With HSE06 hybrid DFT, we obtain for Bi incorporated on the Si sublattice in 4H-CSi (P6_3mc, hexagonal) (4H polytype, hexagonal (h) Si site, charge +1) (remark: from a small supercell, whose images affect the defect strongly) a Bi-C bond length (3 nearest C atoms) of 2.12 Å, a Bi–C stretching force constant for the 3 nearest C neighbors of 14.4 eV/Å², a d(Bi–C) for the 4th nearest C atom of 2.14 Å and a k_stretch(Bi–C) for the 4th nearest C of 13.4 eV/Å².